{"compound": "LiGe10MoTe8Se4", "space_group": "Cm", "method": "r2SCAN+rVV10", "largest local moment [μB]": 2.06, "saturation magnetic polarisation Js [T]": 0.00, "min(E_non-FM) − EFM [meV per magnetic atom]": -5}
{"compound": "Ir13O28", "space_group": "P2/m", "method": "r²SCAN", "remark": "the magnetic order is undecided", "magnetic moment per atom [Bohr magnetons per atom]": 0.00}